Simulation summary

According to HSE06, a Ru dopant on an Al site (RuAl) in 2H-aluminum nitride (charge 0, spin 1/2, about C1 symmetry, nucleus: Ru with 4 N at 2.01 to 2.10 Å, part of the defect and with the most spin) (remark: transition-metal guests' couplings missed their lab check; the orbital term is left out, and may be large) has a principal ¹⁰¹Ru hyperfine value (smallest in size) of 2.61 MHz, a principal ¹⁰¹Ru hyperfine value (middle in size) of 45.7 MHz, a principal ¹⁰¹Ru hyperfine value (largest in size) of 110 MHz and a core-polarization part of the isotropic ¹⁰¹Ru hyperfine coupling of 17.4 MHz.